crystal, symmetry, system, method, remark, result, lab value
monoclinic zirconia, -, "Zr-site Ta next to O-site N, lowest-energy structure taken separately for each charge", DFT (r2SCAN), the pair may not be bound; its two charges lie on unlike sites or axes; not checked against measurements, E(3+/0) - E_VBM 0.81 eV; pressure derivative of the (+3/0) level position above the valence-band maximum -4 meV/GPa; d[EC − ε(+3/0)]/dP 4 meV/GPa, -
germanium, -, "substitutional Fe, lowest-energy structure taken separately for each charge", DD-r²SCAN, the spin is unsure, E(−/2−) - E_VBM 0.61 eV; pressure derivative of the (-1/-2) level position above the valence-band maximum 9 meV/GPa; d[EC − ε(-1/-2)]/dP 40 meV/GPa, "Ge (Fd-3m): defect level above the valence band = 0.34 eV (for Fe, double acceptor, first ionization level)"
substitutional defect Nb_Zr in an unsupported 1T-ZrSe₂ sheet one monolayer thick, -, -, rev-vdW-DF2, depends on the cell's size; such values missed their lab check, E(0/−) - E_VBM 0.48 eV; E_CBM - E(0/−) -0.03 eV; ε(0/-1) vs. vacuum -5.28 eV, -
diamond (carbon), -, substitutional I, DD-RSH-CAM, not converged with the cell's size, E(3+/2+) - E_VBM 1.03 eV; E_CBM - E(3+/2+) 4.53 eV; E(2+/+) - E_VBM 2.12 eV; E_CBM - E(2+/+) 3.44 eV, -
single interstitial Ta atom in a-SiO₂, -, averaged over the lowest-energy site in each cell, DFT (r2SCAN), not checked against measurements; a learned potential made the glass, E(3+/2+) - E_VBM 1.18 eV; E(2+/+) - E_VBM 2.10 eV; E(+/0) - E_VBM 3.32 eV, -
monoclinic hafnium oxide, #14, interstitial Si atom, r²SCAN with HSE06 band edges, a lower state may be missing; the host's gap may be too narrow, E(0/2−) - E_VBM 4.99 eV; E_CBM - E(0/2−) 0.69 eV, -
InAl7N8, Cm, "vanadium (V, which isn't a vacancy) on Al's site, an ordered alloy, on the 4b site with 4 N neighbours at a mean 1.90 Å", r²SCAN with HSE06 band edges, less sure for a partly filled d or f shell; the host's gap may be too narrow; this method missed its lab check, E(2+/+) - E_VBM 1.60 eV; E_CBM - E(2+/+) 2.93 eV; E(+/0) - E_VBM 2.48 eV; E_CBM - E(+/0) 2.05 eV; E(0/−) - E_VBM 4.41 eV; E_CBM - E(0/−) 0.12 eV, -
hexagonal lanthanum oxide, -, La-site Bi, DD-RSH-CAM, "spin-orbit coupling matters here, and is left out; r2SCAN misplaces the host's 4f levels; the host's gap may be too wide", E(0/2−) - E_VBM 4.58 eV; E_CBM - E(0/2−) 1.65 eV; E(2−/4−) - E_VBM 4.70 eV; E_CBM - E(2−/4−) 1.54 eV, -
ordered In₀.₂₅Al₀.₇₅As, #215, "interstitial Zn atom, alloy with an ordered atomic arrangement", G0W0 from r²SCAN + r²SCAN relaxation energies, a lower state may be missing; not converged with the cell's size; not checked against measurements, E(2+/0) - E_VBM 1.43 eV, -
zircon-type ZrSiO₄, -, interstitial Co atom, hybrid DFT (HSE06), a lower state may be missing; less sure for a partly filled d or f shell; a charge may not be stable; the carriers may be the host's own; the host's gap may be too narrow; this method missed its lab check, E(−/2−) - E_VBM 6.09 eV; E_CBM - E(−/2−) 0.36 eV; E(2−/3−) - E_VBM 6.46 eV; E_CBM - E(2−/3−) 0.00 eV, -
4H-silicon carbide, -, "interstitial H atom next to C-site Cl, at the h site of C, total magnetic moment 0 μ_B for q = 0 and 1 μ_B for q = -1", HISS, depends on the cell's size; this method missed its lab check, E(0/−) - E_VBM 3.38 eV; E_CBM - E(0/−) 0.30 eV, -
anatase titanium dioxide, -, "Ti-site Al, μ_tot(q = +1) = 2 μB, μ_tot(q = 0) = 1 μB", hybrid DFT (HSE06), the same atoms are lower as another defect; the host itself traps this carrier about as well, E(+/0) - E_VBM 0.65 eV; E_CBM - E(+/0) 3.03 eV, -
F on Sb's site in free-standing monolayer antimonene (buckled honeycomb), -, -, dielectric-dependent range-separated hybrid r²SCAN, the same atoms are lower as another defect; such values missed their lab check, E(+/0) - E_VBM 0.00 eV; E_CBM - E(+/0) 2.53 eV; ε(+1/0) vs. vacuum -5.63 eV; E(0/−) - E_VBM 1.85 eV; E_CBM - E(0/−) 0.68 eV; ε(0/-1) vs. vacuum -3.78 eV, -
BiSbTe₃, #10, "Sb-site Zn, alloy with an ordered atomic arrangement", r²SCAN+rVV10 with HSE06 band edges + a hydrogenic model with r²SCAN's band mass, "an unsure finite-size correction; spin-orbit coupling matters here, and is left out; this method missed its lab check", E(0/−) - E_VBM 0.00 eV; E_CBM - E(0/−) 0.60 eV, -
bixbyite In2O3, Ia-3, "Mo on In's site next to a vacancy of In, on the In site with 6 O neighbours at a mean 2.18 Å and the In site with 6 O neighbours at a mean 2.19 Å, net spin 1 μB at charge +1 and 0 μB at charge 0", DD-r²SCAN, one charge is never the lowest (negative U), E(+/0) - E_VBM 1.61 eV; E_CBM - E(+/0) 1.91 eV, -
Ga3AlP4, P-43m, "W on Ga's site, an ordered alloy", G0W0 from r²SCAN + r²SCAN relaxation energies, "spin-orbit coupling matters here, and is left out; less sure for a partly filled d or f shell; not converged with the cell's size; not checked against measurements", E(0/−) - E_VBM 1.98 eV, -
Sc substituting for S in free-standing monolayer 2H-WS₂, -, -, r²SCAN+rVV10 + spin-orbit coupling, such values missed their lab check, E(+/0) - E_VBM 0.13 eV; E_CBM - E(+/0) 1.58 eV; ε(+1/0) vs. vacuum -5.59 eV; E(0/−) - E_VBM 1.35 eV; E_CBM - E(0/−) 0.36 eV; ε(0/-1) vs. vacuum -4.37 eV, -
rhombohedral aluminum fluoride, -, F-site Se, r²SCAN with HSE06 band edges, an unsure finite-size correction; the host's gap may be too narrow; this method missed its lab check, E(3+/+) - E_VBM 3.10 eV; E_CBM - E(3+/+) 7.42 eV, -
luzonite-type Ga₀.₇₅Al₀.₂₅As, -, "Ga-site Ni, alloy with an ordered atomic arrangement", r²SCAN with HSE06 band edges, less sure for a partly filled d or f shell; a charge may not be stable; this method missed its lab check, E(−/2−) - E_VBM 1.42 eV; E_CBM - E(−/2−) 0.26 eV, -
HfZrO4, P-1, "interstitial F, an ordered alloy", DD-RSH-CAM, a lower state may be missing; a charge may not be stable; the guest may have taken a host atom's site; this method missed its lab check, E(3+/2+) - E_VBM 1.45 eV; E_CBM - E(3+/2+) 5.07 eV; E(2+/+) - E_VBM 1.46 eV; E_CBM - E(2+/+) 5.07 eV, -
zircon-type hafnium silicate, -, "antisite Si on the Hf sublattice next to O-site N, lowest-energy structure taken separately for each charge", DD-r²SCAN, not checked against measurements, E(0/−) - E_VBM 3.43 eV; pressure derivative of the (0/-1) level position above the valence-band maximum 34 meV/GPa; d[EC − ε(0/-1)]/dP -10 meV/GPa, -
ferroelectric LiTaO3, R3c, Sc on Ta's site, hybrid DFT (HSE06), less sure for a partly filled d or f shell; the host's gap is unsure, E(3+/+) - E_VBM 1.14 eV; E_CBM - E(3+/+) 4.28 eV, -
zeta-niobium pentoxide, -, Nb-site Cu, hybrid DFT (HSE06), less sure for a partly filled d or f shell; a charge may not be stable; the host's gap is unsure; this method missed its lab check, E(3−/4−) - E_VBM 4.04 eV; E_CBM - E(3−/4−) 0.04 eV, -
rhombohedral perovskite lanthanum aluminate, -, "Al-site Mg next to O-site F, lowest-energy structure taken separately for each charge", hybrid DFT (HSE06), not checked against measurements, E(+/0) - E_VBM 0.22 eV, -